SrRh2O4 (Pmmn), (001) surface, ending in half a plane of O over half a plane of Rh, Sr, half a plane of O and 4 O, from the bulk band edges; HSE; ionization energy 6.69 eV
β-Ga$_2$O$_3$, migration of the sodium interstitial, 1+ charge state; HSE (remark: this method missed its lab check); [0 1 0] migration barrier 0.37 eV